Calculated properties

famatinite InGa₃As₄, at p = 3 GPa; hybrid DFT (HSE06); lowest q = 0 optical phonon frequency ν_opt (minus sign if imaginary) 68.32 1/cm
TiP-type zirconium monoarsenide, initial structure: P63/mmc; hybrid DFT (HSE06); near-Fermi-level density of states (DOS, window half-width ≈ 0.2 eV) 0.238 states/eV per atom
Hf₃N₄ (trihafnium tetranitride) [C2/m]; MS2 (remark: doubtful: it includes the strain energy of another functional's geometry); formation enthalpy -1.75 eV atom⁻¹
TlInZnSiTe₄ [I222], +1.5% strain along [100], no Poisson relaxation; DFT (LDA); calculated VBM–CBM gap 0.00 eV
TaNbC [Fmmm]; hybrid DFT (HSE06); near-Fermi-level density of states (DOS, window half-width ≈ 0.2 eV) 0.376 states/eV per atom; G_H 140.7 GPa; polycrystalline Young's modulus (Hill) 361.9 GPa; Poisson's ratio ν_H in the Hill approximation 0.286; polycrystalline longitudinal sound velocity 6.175 km/s; polycrystalline transverse sound velocity 3.378 km/s
Ti₃C₂As [P6₃/mmc]; DFT-PBEsol; formation enthalpy -0.98 eV atom⁻¹
BaMg₂Ag₄ [I4/mmm]; DFT (r2SCAN); phonon-limited in-plane resistivity ρ_ab at room temperature 19.57 micro-ohm cm; phonon-limited resistivity along the c axis at room temperature 17.87 micro-ohm cm; electron-phonon interaction constant lambda 0.258; electron MFP at room temperature 12.55 nm
Sr₂CaAg₃ [P4/mmm]; revTPSS; near-Fermi-level density of states (DOS, window half-width ≈ 0.2 eV) 0.762 states/eV per atom